Computed values

- NbTiCN (R3m): r²SCAN+rVV10 density of states within about 0.2 eV of the Fermi level 0.337 states/eV per atom, mean Fermi velocity 6.464 10⁵ m/s